Crystal & Symmetry & System & Functional & Remark & Result \\
\hline
Ba$_3$CaTe$_3$Se & Amm2 & - & PET-MAD-S 1.6 (machine-learned potential) & - & B$_0$ 34 GPa \\
Fe$_2$Co$_3$Ni$_4$ & C2/m & (1 0 0)-oriented surface, 10.0-Å-thick slab & hybrid DFT (HSE06) & doubtful: it includes the strain energy of another functional's geometry & γ$_{surf}$ 2.03 J/m^2 \\
SnBi3AsS7 & Cm & - & DFT (PBEsol) & - & cell volume per atom 23.8 Å^3/atom \\
VHfTaC$_3$ & P3m1 & neutral Ta antisite on the vanadium site (Ta$_{\mathrm{V}}$) (site 2 of 2), 48-site supercell, all Δμ = 0 relative to the elemental phases & DFT (r2SCAN) & - & defect formation energy -0.67 eV \\